Calculated properties

Formula	Symmetry	Functional	Mean Bader charge (Pd) [e]	Mean Bader charge (Cu) [e]	Mean Bader charge (Ag) [e]
Pd2CuAg	R3m, #160	DFT (r2SCAN)	-0.18	0.25	0.11